Ga8NP7 [R3], neutral vacant P site (site 3 of 3), 32 atoms/cell by PBEsol → calculated gap between filled and empty levels 0.000 eV